Simulation summary

formula  symmetry  case  theory  result
Ba1 Ge3 Se4  Pm  neutral vacant selenium site (site 2 of 4), 32-atom cell, μ$_i$ = μ$_i$(pure element)  r2SCAN meta-GGA  formation energy 2.51 eV
Ge6 Se8 Sn1  -  neutral vacant selenium site (next to 2 Ge and 1 Sn) in a sheet, 30-atom supercell  r2SCAN meta-GGA  ionization potential 5.43 eV
Ca2Cu3ZnGa4  P-4m2  neutral Ca-on-Ga antisite (site 2 of 3), 30-atom cell, from the pure elements  MACE-MPA-0 (machine-learned potential)  formation energy 1.07 eV
Ag2Al  C2/c  (100) surface, 3.5 Å film  BEEF-vdW  N(E) within ~0.2 eV of E$_F$ 0.500 states/eV per atom